According to r2SCAN, an In atom (bonded to 5 O at 2.07 to 2.23 Å) in amorphous InGaZnO4 quenched at 270 K/ps (defect-free, melt-quenched sample 4) (remark: such values missed their lab check, which had only other elements; a learned potential made the glass; the sign means little, as η is near 1) has a C_Q(¹¹⁵In) of -116 MHz and a η (EFG) of 0.92.